Compound & Symmetry & System & Method & Remark & Result \\
\hline
Cs2CoF6 & Fm-3m, #225 & - & r2SCAN+U & In frozen waves, with the same functional and other k-points, the mode nearest to the one at 244 cm⁻¹ lies at 230, so that frequency is doubtful & pressure coefficient dω/dp of the highest optical phonon 3.5 cm-1/GPa; Gruneisen parameter of the highest phonon mode 0.11; min. Grüneisen γ (modes ≥ 50 cm-1) 0.1; volumetric elastic modulus 19 GPa \\
Zn2GeF6 & P-31m, #162 & free holes & HSE06+SOC & - & thermoelectric power at 900 K and a carrier density of 1e+18 cm⁻³ 724 uV/K; thermoelectric power at 900 K and a carrier density of 1e+19 cm⁻³ 526 uV/K; thermoelectric power at 900 K and a carrier density of 1e+20 cm⁻³ 331 uV/K; thermoelectric power at 900 K and a carrier density of 1e+21 cm⁻³ 156 uV/K \\